Calculated properties

When Co2O6SrTh (P1, #1) is calculated with r²SCANh, the magnetic moment per atom is 0.00 μB/atom.